Simulation summary

PuPt2Si2 [Cmme], Ga substituting for Si (4-fold site), 1 in 12; PBEsol (remark: not the ground state; doubtful: the result may have an error that comes from the set-up or the analysis); maximum atom-resolved spin moment: 4.922 μ_B
Au$_{4}$Bi$_{4}$O$_{4}$SSe$_{3}$ [Imm2, orthorhombic]; PBEsol; E$_{mix}$ (ref. AuBiOS and AuBiOSe, both Cmme): 1.992 meV per atom
AgHgSI [P212121], (010) surface, 7.6 Å film; HSEsol; computed E$_{g}$^dir: 2.806 eV
CdSnBi2 [I-42d]; PET-OMAD-S (machine-learned potential) (remark: without LO-TO splitting); ω$_{max}$(Γ): 145 1/cm
Ru4Rh3Co5 [P3m1]; revTPSS; D(E) averaged from about 0.4 eV below to about 0.4 eV above E$_{F}$: 1.167 states/eV per atom; spin polarization near E$_{F}$: -5.44 %; maximum atom-resolved spin moment: 1.807 μ_B
Au$_{4}$La$_{3}$Sn$_{2}$(010) [C2/m, monoclinic], 4.7 Å film; HSE06 (remark: doubtful); D(E) averaged from about 0.2 eV below to about 0.2 eV above E$_{F}$: 0.327 states/eV per atom
BaN$_{3}$V [Cmcm, orthorhombic]; PET-OMat-S (machine-learned potential); atomic volume: 16.1 Å³ per atom
Sc4ZrRh5 [P4/mmm], (110) surface, 6.8 Å film; PET-OMat-S (machine-learned potential); γ$_{surf}$: 1.50 J m⁻²